Simulation summary

crystal	space group	case	functional	E_f [eV]
paraelectric SbSI	Pnma	neutral Sb vacancy, 24-atom simulation cell, with respect to the elemental phases	PET-OMat-S+D3(BJ) (machine-learned potential)	2.3